| compound | space group | system | theory | result |
|---|---|---|---|---|
| CrMgRbBr6(11-20) surface | P312 | 6.6 Å thick film | DFT-PBEsol | magnetization M 0.33 μ_B/atom |
| InAg2Au | I-4m2 | point defect Cd_{In}, substituted fraction x = 1/8 | DFT-r2SCAN | substitution energy E_sub -0.08 eV |
| SnGe | C2/m | - | DFT-r2SCAN | mean density of states in a window of roughly ±0.2 eV centred on E_F 0.398 states/eV per atom |
| Ga6N2P3As | P3m1 | point defect Si_{As}, substituted fraction x = 1/4 | DFT-r2SCAN | substitution energy E_sub 1.15 eV |
| Cr6Ta7(10-11) surface | R-3m | 8.4 Å thick film | DFT-HSE06 | calculated band gap 0.00 eV |
| HP3-SiS2 | - | point defect Zn_{Si}, substituted fraction x = 1/8 | DFT-r2SCAN | total spin magnetic moment of the cell 2 Bohr magnetons; largest on-site spin moment 0.220 Bohr magnetons |
| Ni6YGe6 | P-31m | neutral point defect Vac_{Ni}, 39-atom cell, chemical potentials of the pure elements | MACE-MPA-0 (machine-learned potential) | E_form 0.79 eV |
| Co4Fe(110) surface | I4/m | 4.4 Å thick film | DFT-PBEsol | mean NN distance 2.331 Å; extent of the slab's atomic coordinates along the surface normal 3.272 Å; minimum nearest-neighbour distance 2.300 Å |